SevenNet-0 (machine-learned potential) predicts that TaNbCo4 (space group F-43m) (1 + 1 superlattice) has a formation energy of -0.22 eV/atom.

DFT-r2SCAN predicts that tetragonal Hf2Ru (space group P4/mmm) has a formation energy of -0.56 eV/atom.

DFT-HSE06 predicts that tetragonal CaGa8La2Mg (space group P-4m2) (superlattice period 1 + 1) has a formation energy of -0.44 eV/atom.

r²SCAN-L predicts that monoclinic C2N2NbVZr2 (space group P2/m) (superlattice period 2 + 2) (remark: doubtful: it includes the strain energy of another functional's geometry) has a formation energy of -1.06 eV/atom.

DFT-PBEsol gives orthorhombic B3NbTa (space group Amm2) (superlattice period 1 + 1) a formation energy of -0.82 eV/atom.

optPBE-vdW predicts that tetragonal FPbSbZn (space group P4/nmm) (remark: doubtful: it includes the strain energy of another functional's geometry) has a formation energy of -0.91 eV/atom.

PET-OMat-S (machine-learned potential) predicts that orthorhombic Mo6Nb4TaTi (space group Cmmm) (superlattice period 2 + 2) has a formation energy of -0.10 eV/atom.

PET-OMat-S (machine-learned potential) gives monoclinic Nb2NiPt (space group P2/m) (superlattice period 2 + 2) a formation energy of -0.37 eV/atom.